Crystal & Space group & System & Method & Remark & Result \\
\hline
Ca2Mn2O2SSe & P1 & neutral Se vacancy, 32-atom cell & DFT-PBEsol & doubtful: it relaxed to a cell whose proportions differ from the given one's by over 8% & total spin magnetic moment of the cell 0.000 Bohr magnetons; max. atomic spin moment m$_{s}$ 3.636 Bohr magnetons \\
SrCu$_{2}$O$_{2}$ & I4$_{1}$/amd, tetragonal & O-site P (P$_{O}$), substituted fraction x = 1/20 & DFT-PBEsol & - & total spin magnetic moment of the cell 1 Bohr magnetons; max. atomic spin moment m$_{s}$ 0.164 Bohr magnetons \\
InGa$_{6}$AsSb$_{6}$ & P1, triclinic & neutral missing Ga atom (v$_{Ga}$) (site 3 of 6), cell size N$_{atoms}$ = 42 & DFT-r2SCAN & doubtful: the moment doesn't fit the electron count, so bands are partly filled on this k-mesh & total spin magnetic moment of the cell 0.778 Bohr magnetons; max. atomic spin moment m$_{s}$ 0.146 Bohr magnetons \\
NaTbS$_{2}$ & R-3m, rhombohedral & neutral missing Tb atom (v$_{Tb}$), cell size N$_{atoms}$ = 28 & HLE17 & doubtful & total spin magnetic moment of the cell 38.86 Bohr magnetons; max. atomic spin moment m$_{s}$ 5.514 Bohr magnetons \\
VAl$_{4}$O$_{7}$ & Cmcm, orthorhombic & neutral missing vanadium atom (Va$_{V}$), cell size N$_{atoms}$ = 48 & DFT-PBEsol & - & total spin magnetic moment of the cell 7 Bohr magnetons; max. atomic spin moment m$_{s}$ 1.917 Bohr magnetons \\
Na$_{2}$AuCoO$_{4}$ & Amm2, orthorhombic & neutral missing Co atom (v$_{Co}$), cell size N$_{atoms}$ = 32 & r2SCAN+rVV10 & not the ground state & total spin magnetic moment of the cell 9 Bohr magnetons; max. atomic spin moment m$_{s}$ 1.926 Bohr magnetons \\
cubic strontium titanate & Pm-3m, cubic & Ti-site Ir (Ir$_{Ti}$), substituted fraction x = 1/8 & WC & - & total spin magnetic moment of the cell 1 Bohr magnetons; max. atomic spin moment m$_{s}$ 0.425 Bohr magnetons \\
LiNbO3-type MgTiO3 & R3c & Ca substituting for Ti, 1 in 8 & BEEF-vdW & - & total spin magnetic moment of the cell 2 Bohr magnetons; max. atomic spin moment m$_{s}$ 0.470 Bohr magnetons \\
SiN$_{2}$ & Pa-3, cubic & N-site Ni (Ni$_{N}$), substituted fraction x = 1/32 & BLYP+U & - & total spin magnetic moment of the cell 1 Bohr magnetons; max. atomic spin moment m$_{s}$ 0.517 Bohr magnetons \\
CsYZnTe$_{3}$ & Cmcm, orthorhombic & Zn-site Ni (Ni$_{Zn}$), substituted fraction x = 1/6 & r2SCAN+rVV10 & - & total spin magnetic moment of the cell 2 Bohr magnetons; max. atomic spin moment m$_{s}$ 1.306 Bohr magnetons \\
CaMg$_{2}$MnSe$_{4}$ & Fmmm, orthorhombic & Se-site As (As$_{Se}$) (next to 1 Ca, 4 Mg and 1 Mn), substituted fraction x = 1/16 & DFT-r2SCAN & - & total spin magnetic moment of the cell 1 Bohr magnetons; max. atomic spin moment m$_{s}$ 4.477 Bohr magnetons \\
MnGeCl$_{4}$ & C2/m, monoclinic & neutral H interstitial (H$_{i}$), cell size N$_{atoms}$ = 36 & rVV10 & - & total spin magnetic moment of the cell 29 Bohr magnetons; max. atomic spin moment m$_{s}$ 4.396 Bohr magnetons \\
orthorhombic perovskite barium titanate & - & Ba-site Cs (Cs$_{Ba}$), substituted fraction x = 1/8 & DFT-PBEsol & doubtful & total spin magnetic moment of the cell 0.307 Bohr magnetons; max. atomic spin moment m$_{s}$ 0.021 Bohr magnetons \\
BaAs$_{2}$O$_{6}$ & C2/c, monoclinic & As-site Sn (Sn$_{As}$) (6-fold site), substituted fraction x = 1/8 & DFT-PBEsol & doubtful & total spin magnetic moment of the cell 0.333 Bohr magnetons; max. atomic spin moment m$_{s}$ 0.041 Bohr magnetons \\
corundum-type V2O3 & R-3c & Mg substituting for V, 1 in 16 & DFT-HSE06 & doubtful: the cells may be in different spin or electronic states, so their differences needn't come from the stated change & total spin magnetic moment of the cell 27 Bohr magnetons \\
NaLiMnS$_{2}$ & P1, triclinic & neutral Li on the Na site (Li$_{Na}$), cell size N$_{atoms}$ = 30 & DFT-r2SCAN & - & total spin magnetic moment of the cell 0.000 Bohr magnetons; max. atomic spin moment m$_{s}$ 4.304 Bohr magnetons \\
K$_{2}$NaBP$_{2}$ & C2/m, monoclinic & neutral missing K atom (v$_{K}$) (8-fold site), cell size N$_{atoms}$ = 36 & DFT (LDA) & doubtful & total spin magnetic moment of the cell 0.001 Bohr magnetons; max. atomic spin moment m$_{s}$ 0.000 Bohr magnetons \\
orthorhombic perovskite lanthanum indate & - & O-site P (P$_{O}$) (4-fold site), substituted fraction x = 1/24 & DFT (LDA) & - & total spin magnetic moment of the cell 1 Bohr magnetons; max. atomic spin moment m$_{s}$ 0.719 Bohr magnetons \\
NaLa$_{2}$FeO$_{6}$ & R-3, rhombohedral & neutral Fe on the La site (Fe$_{La}$), cell size N$_{atoms}$ = 30 & r2SCAN+rVV10 & - & total spin magnetic moment of the cell 14 Bohr magnetons; max. atomic spin moment m$_{s}$ 3.974 Bohr magnetons \\
Mg$_{3}$S$_{2}$Se & Immm, orthorhombic & S-site P (P$_{S}$), substituted fraction x = 1/18 & DFT-r2SCAN & - & total spin magnetic moment of the cell 1 Bohr magnetons; max. atomic spin moment m$_{s}$ 0.410 Bohr magnetons \\
HfSi$_{2}$C$_{3}$ & Imm2, orthorhombic & Hf-site Lu (Lu$_{Hf}$), substituted fraction x = 1/9 & MS-B86bl & - & total spin magnetic moment of the cell 1 Bohr magnetons; max. atomic spin moment m$_{s}$ 0.147 Bohr magnetons \\
Ti$_{5}$In$_{6}$ & C2/m, monoclinic & Ti-site vanadium (site 2 of 3), substituted fraction x = 1/15 & DFT-PBEsol & doubtful & total spin magnetic moment of the cell 1.957 Bohr magnetons; max. atomic spin moment m$_{s}$ 1.707 Bohr magnetons \\
Mg2AgAlS4 & I-42m & Fe substituting for Mg, 1 in 16 & DFT-r2SCAN & - & total spin magnetic moment of the cell 4 Bohr magnetons; max. atomic spin moment m$_{s}$ 3.429 Bohr magnetons \\
ordered In$_{0.125}$Ga$_{0.5}$Al$_{0.375}$N & Cm, monoclinic & neutral missing Al atom (v$_{Al}$) (site 2 of 3), cell size N$_{atoms}$ = 32 & DFT-PBEsol & doubtful: the moment doesn't fit the electron count, so bands are partly filled on this k-mesh & total spin magnetic moment of the cell 2.5 Bohr magnetons; max. atomic spin moment m$_{s}$ 0.498 Bohr magnetons \\
Cd$_{2}$ZnSe$_{3}$ & P3m1, trigonal & Cd-site Ag (Ag$_{Cd}$) (site 2 of 2), substituted fraction x = 1/8 & DFT-r2SCAN & doubtful: the moment doesn't fit the electron count, so bands are partly filled on this k-mesh & total spin magnetic moment of the cell 0.557 Bohr magnetons; max. atomic spin moment m$_{s}$ 0.087 Bohr magnetons \\
BaFeS2O8 & P-3 & neutral Cu interstitial, 36-atom cell & SOGGA11 & - & total spin magnetic moment of the cell 11 Bohr magnetons; max. atomic spin moment m$_{s}$ 3.412 Bohr magnetons \\
ordered Ga$_{0.8}$Al$_{0.2}$As$_{0.2}$Sb$_{0.8}$ & Imm2, orthorhombic & neutral Al on the Sb site (Al$_{Sb}$) (site 1 of 4), cell size N$_{atoms}$ = 30 & SOGGA & doubtful & total spin magnetic moment of the cell 0.212 Bohr magnetons; max. atomic spin moment m$_{s}$ 0.015 Bohr magnetons \\
Sr2YTaO6 & P21/c & Ru substituting for Ta, 1 in 4 & r2SCAN+D3(BJ)-ATM & - & total spin magnetic moment of the cell 3 Bohr magnetons \\
LiScNiSi & F-43m, cubic & neutral Li on the Si site (Li$_{Si}$), cell size N$_{atoms}$ = 32 & vdW-DF2 & doubtful: the moment doesn't fit the electron count, so bands are partly filled on this k-mesh & total spin magnetic moment of the cell 0.881 Bohr magnetons; max. atomic spin moment m$_{s}$ 0.080 Bohr magnetons \\
InAl$_{2}$BAs$_{4}$ & R3m, rhombohedral & neutral As on the Al site (As$_{Al}$) (site 2 of 2), cell size N$_{atoms}$ = 32 & DFT-r2SCAN & doubtful & total spin magnetic moment of the cell 0.222 Bohr magnetons; max. atomic spin moment m$_{s}$ 0.043 Bohr magnetons \\
Al6C3N2 & R-3m & As substituting for Al (next to 3 C), 1 in 18 & r2SCAN+rVV10 & doubtful: the moment doesn't fit the electron count, so bands are partly filled on this k-mesh & total spin magnetic moment of the cell 0.708 Bohr magnetons; max. atomic spin moment m$_{s}$ 0.033 Bohr magnetons \\
rhombohedral LaGaO3 & R-3c & W substituting for La, 1 in 6 & mTASK & - & total spin magnetic moment of the cell 3 Bohr magnetons; max. atomic spin moment m$_{s}$ 2.423 Bohr magnetons \\